With r2SCAN, we obtain for a neutral vacancy on the silicon sublattice (site 2 of 4) in CSi₄Sn (space group No. 44) (30 atoms/cell) an average displacement of first-nearest-neighbor atoms away from the defect site of -0.307 Å and a largest host-atom relaxation distance of 0.476 Å.